Calculated properties

VRhO4 (space group I4_1md), (100)-oriented surface
functional: r²SCAN
ionization potential: 6.33 eV

HfMgLaSrO5F (space group P2_1), (001)-oriented surface
functional: r²SCAN
ionization potential: 3.96 eV

LuOF (space group R-3m), (0001) surface
functional: r²SCAN
ionization potential: 7.00 eV

LaLi3N2 (space group P-3m1), (10-12)-oriented surface
functional: r²SCAN
ionization potential: 2.90 eV

CoAsS (space group P2_13), (100)-oriented surface, spin polarization neglected
functional: r²SCAN
ionization potential: 5.26 eV

anti-Ruddlesden–Popper Ca4As2O (space group I4/mmm), (001) surface
functional: r²SCAN+rVV10
ionization potential: 3.60 eV

trigonal Bi2Ge2Te5, (0001)-oriented surface
functional: r²SCAN+rVV10
ionization potential: 5.20 eV

α-Ga4GeO8, (20-1)-oriented surface
functional: r²SCAN
ionization potential: 8.18 eV

Sc2Sr2O5 (space group C2/m), (100)-oriented surface
functional: r²SCAN
ionization potential: 4.59 eV

MgB36N36 (space group P-3m1), (0001)-oriented surface
functional: r²SCAN+rVV10
ionization potential: 4.54 eV

AgPb4V3O12 (space group P-3), (0001) surface
functional: r²SCAN
ionization potential: 6.20 eV

Zn3SnPN5 (space group P21), (10-2) surface
functional: r²SCAN+rVV10
ionization potential: 5.21 eV